Simulation summary

Task: estimate the DFT-HSE06 result for C on N's site next to Zr on Al's site in wurtzite AlN (P63mc) (charge +1, spin 1/2, about C3v symmetry, nucleus: Al with 4 N at 1.89 to 1.90 Å, 2.87 Å from the atom with the most spin) (remark: the isotropic part lacks core polarization).
Answer: principal ²⁷Al hyperfine coupling of smallest magnitude 5.95 MHz, intermediate-magnitude principal value of the ²⁷Al hyperfine tensor 5.95 MHz and principal ²⁷Al hyperfine coupling of largest magnitude 6.97 MHz

Task: estimate the DFT-HSE06 result for Nb on Al's site in alpha-Al2O3 (R-3c) (charge 0, spin 1, about C3 symmetry, nucleus: Al with 6 O at 1.84 to 2.00 Å, 3.49 Å from the atom with the most spin, mean of 3 alike) (remark: the isotropic part lacks core polarization).
Answer: principal ²⁷Al hyperfine coupling of smallest magnitude 6.95 MHz, intermediate-magnitude principal value of the ²⁷Al hyperfine tensor 7.03 MHz and principal ²⁷Al hyperfine coupling of largest magnitude 9.25 MHz